Calculated properties

Within r2SCAN, NaBa2AgO4 (P4/mmm) is found to have a one-dimensional rms displacement of Na atoms at 298 K of 0.107 Å, a one-dimensional rms displacement of Ag atoms at 298 K of 0.072 Å, a one-dimensional rms displacement of Ba atoms at 298 K of 0.085 Å and a one-dimensional rms displacement of O atoms at 298 K of 0.097 Å.
Within r2SCAN, Zr$_{3}$N$_{4}$ (zirconium(IV) nitride) (R-3m, no. 166) is found to have a one-dimensional rms displacement of Zr atoms at 298 K of 0.069 Å and a one-dimensional rms displacement of N atoms at 298 K of 0.074 Å.
Within r2SCAN, LiH$_{3}$As$_{2}$O$_{7}$ (C2/m, no. 12) is found to have a one-dimensional rms displacement of Li atoms at 298 K of 0.129 Å, a one-dimensional rms displacement of H atoms at 298 K of 0.160 Å, a one-dimensional rms displacement of As atoms at 298 K of 0.086 Å and a one-dimensional rms displacement of O atoms at 298 K of 0.111 Å.
Within r2SCAN+rVV10, ordered BaSe$_{0.8}$S$_{0.2}$ (Immm, no. 71) is found to have a one-dimensional rms displacement of Ba atoms at 298 K of 0.104 Å, a one-dimensional rms displacement of Se atoms at 298 K of 0.107 Å and a one-dimensional rms displacement of S atoms at 298 K of 0.111 Å.
cotunnite-type SnCl2 (Pnma) was studied in r2SCAN+rVV10, where its one-dimensional rms displacement of Sn atoms at 298 K equals 0.189 Å and its one-dimensional rms displacement of Cl atoms at 298 K equals 0.164 Å.
Within r2SCAN+rVV10, AgAlTe$_{2}$ (silver aluminum telluride) (I-42d, no. 122) is found to have a one-dimensional rms displacement of Ag atoms at 298 K of 0.171 Å, a one-dimensional rms displacement of Al atoms at 298 K of 0.119 Å and a one-dimensional rms displacement of Te atoms at 298 K of 0.124 Å.
Within r2SCAN+rVV10, K$_{4}$MgBr$_{6}$ (R-3c, no. 167) is found to have a one-dimensional rms displacement of K atoms at 298 K of 0.169 Å, a one-dimensional rms displacement of Mg atoms at 298 K of 0.130 Å and a one-dimensional rms displacement of Br atoms at 298 K of 0.148 Å.
Within r2SCAN+rVV10, La3AlS6 (Cmc21) is found to have a one-dimensional rms displacement of La atoms at 298 K of 0.092 Å, a one-dimensional rms displacement of Al atoms at 298 K of 0.094 Å and a one-dimensional rms displacement of S atoms at 298 K of 0.099 Å.
KLi$_{4}$NbO$_{5}$ (P-1, no. 2) was studied in r2SCAN, where its one-dimensional rms displacement of K atoms at 298 K equals 0.131 Å, its one-dimensional rms displacement of Li atoms at 298 K equals 0.100 Å, its one-dimensional rms displacement of Nb atoms at 298 K equals 0.067 Å and its one-dimensional rms displacement of O atoms at 298 K equals 0.089 Å.
Within r2SCAN+rVV10, Ba$_{2}$MgSb$_{2}$ (Ibam, no. 72) is found to have a one-dimensional rms displacement of Ba atoms at 298 K of 0.124 Å, a one-dimensional rms displacement of Mg atoms at 298 K of 0.117 Å and a one-dimensional rms displacement of Sb atoms at 298 K of 0.116 Å.
Within r2SCAN+U, ZnAlCrO4 (Imma) is found to have a one-dimensional rms displacement of Zn atoms at 298 K of 0.067 Å, a one-dimensional rms displacement of Al atoms at 298 K of 0.059 Å, a one-dimensional rms displacement of Cr atoms at 298 K of 0.054 Å and a one-dimensional rms displacement of O atoms at 298 K of 0.063 Å.
Within r2SCAN, La2EuS4 (I-42d) is found to have a one-dimensional rms displacement of La atoms at 298 K of 0.085 Å, a one-dimensional rms displacement of Eu atoms at 298 K of 0.092 Å and a one-dimensional rms displacement of S atoms at 298 K of 0.091 Å.
Within r2SCAN, LaRh$_{2}$P$_{2}$ (P4/nmm, no. 129) is found to have a one-dimensional rms displacement of La atoms at 298 K of 0.068 Å, a one-dimensional rms displacement of Rh atoms at 298 K of 0.071 Å and a one-dimensional rms displacement of P atoms at 298 K of 0.072 Å.
Within r2SCAN+U, 6H-perovskite Ba$_{3}$CoSb$_{2}$O$_{9}$ is found to have a one-dimensional rms displacement of Ba atoms at 298 K of 0.088 Å, a one-dimensional rms displacement of Co atoms at 298 K of 0.071 Å, a one-dimensional rms displacement of Sb atoms at 298 K of 0.062 Å and a one-dimensional rms displacement of O atoms at 298 K of 0.102 Å.
Within r2SCAN+U, RbMnF$_{4}$ (P2$_{1}$/c, no. 14) is found to have a one-dimensional rms displacement of Rb atoms at 298 K of 0.138 Å, a one-dimensional rms displacement of Mn atoms at 298 K of 0.090 Å and a one-dimensional rms displacement of F atoms at 298 K of 0.134 Å.
LaVO4 (I41/a) was studied in r2SCAN, where its one-dimensional rms displacement of La atoms at 298 K equals 0.076 Å, its one-dimensional rms displacement of V atoms at 298 K equals 0.070 Å and its one-dimensional rms displacement of O atoms at 298 K equals 0.096 Å.
half-Heusler HfPdSn (F-43m) was studied in r2SCAN, where its one-dimensional rms displacement of Hf atoms at 298 K equals 0.066 Å, its one-dimensional rms displacement of Pd atoms at 298 K equals 0.069 Å and its one-dimensional rms displacement of Sn atoms at 298 K equals 0.069 Å.
Within r2SCAN+rVV10, CsHg$_{5}$Cl$_{11}$ (C2/m, no. 12) is found to have a one-dimensional rms displacement of Cs atoms at 298 K of 0.182 Å, a one-dimensional rms displacement of Hg atoms at 298 K of 0.176 Å and a one-dimensional rms displacement of Cl atoms at 298 K of 0.174 Å.
ordered CdTe$_{0.25}$Se$_{0.75}$ (P-43m, no. 215) was studied in r2SCAN+rVV10, where its one-dimensional rms displacement of Cd atoms at 298 K equals 0.150 Å, its one-dimensional rms displacement of Te atoms at 298 K equals 0.130 Å and its one-dimensional rms displacement of Se atoms at 298 K equals 0.129 Å.
Within r2SCAN+U, SrCeI4 (C2/c) is found to have a one-dimensional rms displacement of Sr atoms at 298 K of 0.142 Å, a one-dimensional rms displacement of Ce atoms at 298 K of 0.115 Å and a one-dimensional rms displacement of I atoms at 298 K of 0.137 Å.
BaSrSn (Pnma) was studied in r2SCAN, where its one-dimensional rms displacement of Ba atoms at 298 K equals 0.161 Å, its one-dimensional rms displacement of Sr atoms at 298 K equals 0.165 Å and its one-dimensional rms displacement of Sn atoms at 298 K equals 0.150 Å.
Ba3In2O6 (I4/mmm) was studied in r2SCAN, where its one-dimensional rms displacement of Ba atoms at 298 K equals 0.089 Å, its one-dimensional rms displacement of In atoms at 298 K equals 0.071 Å and its one-dimensional rms displacement of O atoms at 298 K equals 0.117 Å.
MgAlB14 (Imma) was studied in r2SCAN, where its one-dimensional rms displacement of Mg atoms at 298 K equals 0.120 Å, its one-dimensional rms displacement of Al atoms at 298 K equals 0.069 Å and its one-dimensional rms displacement of B atoms at 298 K equals 0.058 Å.
LuNiO3 (P21/c) was studied in r2SCAN+U, where its one-dimensional rms displacement of Lu atoms at 298 K equals 0.064 Å, its one-dimensional rms displacement of Ni atoms at 298 K equals 0.055 Å and its one-dimensional rms displacement of O atoms at 298 K equals 0.073 Å.
Within r2SCAN+U, Ba$_{2}$CaCuMn$_{2}$F$_{14}$ (C2/c, no. 15) is found to have a one-dimensional rms displacement of Ba atoms at 298 K of 0.099 Å, a one-dimensional rms displacement of Ca atoms at 298 K of 0.090 Å, a one-dimensional rms displacement of Cu atoms at 298 K of 0.092 Å, a one-dimensional rms displacement of Mn atoms at 298 K of 0.085 Å and a one-dimensional rms displacement of F atoms at 298 K of 0.119 Å.
Within r2SCAN, Ni$_{2}$ZrSb (P6$_{3}$/mmc, no. 194) is found to have a one-dimensional rms displacement of Ni atoms at 298 K of 0.088 Å, a one-dimensional rms displacement of Zr atoms at 298 K of 0.070 Å and a one-dimensional rms displacement of Sb atoms at 298 K of 0.072 Å.
Within r2SCAN+rVV10, Cu2(OH)3Cl (P21/m) is found to have a one-dimensional rms displacement of Cu atoms at 298 K of 0.100 Å, a one-dimensional rms displacement of O atoms at 298 K of 0.101 Å, a one-dimensional rms displacement of H atoms at 298 K of 0.166 Å and a one-dimensional rms displacement of Cl atoms at 298 K of 0.131 Å.
Within r2SCAN+U, pyrolusite (manganese dioxide) is found to have a one-dimensional rms displacement of Mn atoms at 298 K of 0.050 Å and a one-dimensional rms displacement of O atoms at 298 K of 0.066 Å.
cubic nickel diphosphide (Pa-3, no. 205) was studied in r2SCAN, where its one-dimensional rms displacement of Ni atoms at 298 K equals 0.054 Å and its one-dimensional rms displacement of P atoms at 298 K equals 0.061 Å.
Within r2SCAN, scheelite-type erbium orthovanadate is found to have a one-dimensional rms displacement of Er atoms at 298 K of 0.064 Å, a one-dimensional rms displacement of V atoms at 298 K of 0.062 Å and a one-dimensional rms displacement of O atoms at 298 K of 0.081 Å.
CH$_{4}$CsN$_{3}$ (cesium guanidinate) (Pnma, no. 62) was studied in r2SCAN+rVV10, where its one-dimensional rms displacement of Cs atoms at 298 K equals 0.148 Å, its one-dimensional rms displacement of C atoms at 298 K equals 0.136 Å, its one-dimensional rms displacement of N atoms at 298 K equals 0.194 Å and its one-dimensional rms displacement of H atoms at 298 K equals 0.200 Å.
Within r2SCAN+rVV10, 1T-tantalum diselenide (P-3m1, no. 164) is found to have a one-dimensional rms displacement of Ta atoms at 298 K of 0.081 Å and a one-dimensional rms displacement of Se atoms at 298 K of 0.078 Å.